Calculated properties

CoPt2Ni [I4/mmm], (100) surface, 9.4 Å film by r2SCAN meta-GGA => surface energy per unit area 2.20 J/m2
In₄SnO₈ [C2/m], neutral In monovacancy (V_In) (4-fold site), cell size N_atoms = 26 by SCAN+rVV10 (remark: doubtful) => calculated widest DOS gap near the Fermi level EF 0.607 eV
KFeMo₂O₈(101̄0) [P3̄m1], 9.8 Å thick film by r2SCAN meta-GGA => maximum atom-resolved spin moment 2.886 μ_B
Mo4As3P [Pm], neutral As interstitial, 32-atom cell by DFT (PBEsol) => N(E) within ~0.4 eV of EF 0.610 states/eV per atom
Ru3PtGeSi3 [P4mm], (110) surface, 6.3 Å film by r2SCAN+SOC => electron work function 4.89 eV
NaSO₂Br(010) [P2₁/m], 8.2 Å thick film by r2SCAN meta-GGA => E_vac − E_VBM 7.08 eV
SnGe₃Si [Cm], neutral antisite Ge on the Si sublattice (Ge_Si) (site 2 of 2), 30-atom cell, μi = μi(pure element) by r2SCAN+SOC (remark: doubtful: it includes the strain energy of another functional's geometry) => defect formation enthalpy ΔHf -0.12 eV
TaNbN₂(101̄0) [P6̄2m], 10.3 Å thick film by HSE12 => electron work function 4.58 eV
Hf3ZrS2Se6 [Pm] by HISS => conduction-band effective mass 0.51 m₀
HfZr₂C₃(101̄0) [P3̄m1], 5.7 Å thick film by WC (remark: doubtful) => electron work function 3.58 eV
WRh₃(101̄0) [P6₃/mmc], 14.1 Å thick film by r2SCAN meta-GGA => mean distance to the closest neighbouring atom 2.651 Å, slab thickness between the outermost nuclei 12.46 Å, shortest interatomic distance d_min 2.594 Å
AgAuAl [Fmm2] by DFT (PBEsol) => mean atomic volume 16.1 Å^3/atom